DFT results

bare TiN(100), reaction Hf(NMe2)3* → Hf(NMe2)2* + NMe2* (further dissociation; following Hf(NMe2)4 → Hf(NMe2)3* + NMe2*; the grafted Hf is bonded to one N of the surface), 1.16 nm² cell by RPBE//r²SCAN+rVV10 (remark: not checked against measurements; its electronic state is in doubt) => reaction energy to the product at the most stable site found 1.81 eV
reaction Ti(CH3)2Cp2* → Ti(CH2)(CH3)Cp2* + H* on Si-terminated C49-TiSi2(021) (axes a < c < b) by optB88-vdW//rev-vdW-DF2 (remark: this method puts whole depositions too far uphill) => ΔE_rxn (species adsorbed separately) -0.46 eV
elementary step C₂H₅* + * → C₂H₄* + H* on Ru(101̄5) by rev-vdW-DF2 (remark: not checked against measurements) => ΔE_rxn (species adsorbed separately) -0.53 eV
formation of dmap* and SiH₃* from SiH₃OCH(CH₂N(CH₃)₂)(CH₃)* on the (111) surface of copper, dmap: 1-dimethylamino-2-propoxide by optB88-vdW//rev-vdW-DF2 (remark: not checked against measurements) => ΔE_rxn (species adsorbed separately) 0.00 eV